Simulation summary

Q: What does r2SCAN give for H at a vacancy trap on the Ni sublattice of Ni2Al3 [P-3m1] (H next to 2 Al)?
A: The Bader charge on H is -0.88 e and the Bader atomic volume of hydrogen is 9.1 Å^3.

Q: What does RPBE//rev-vdW-DF2 give for AlH(N(CH3)3)* on Al-terminated RuAl(100) (remark: the same calculation in rev-vdW-DF2 missed its lab check)?
A: The formation energy taking Al(s), CH4(g), NH3(g) and H2(g) as the reference states is 3.53 eV.

Task: estimate the harmonic transition-state theory on RPBE//rev-vdW-DF2 result for the elementary step *SiFI → *SiI + *F on the Si/Ti-terminated (131) facet of TiSi2 (C54 structure, a < b < c).
Answer: log10 k_fwd (s⁻¹) at 200 °C 11.6, log10 k_fwd (s⁻¹) at 300 °C 11.9 and log10 k_fwd (s⁻¹) at 400 °C 12.0

Task: estimate the PBEsol + Landauer transport result for Si-decorated Σ11 (113)[1-10] STGB of FCC Ir (substituting for Ir, 8.16 solute atoms per nm²) (remark: the same calculation in r2SCAN missed its lab check on pure metals' clean boundaries; the solute changed the boundary's structure; may not be converged).
Answer: RA_doped − RA_clean 0.434 fΩ m², ASR (area-specific resistance) 0.713 fΩ m², 1 − T̄ (T̄ = mean electron transmission probability) 59.4 % and areal Landauer conductance 0.8332 ×10¹⁵ S/m²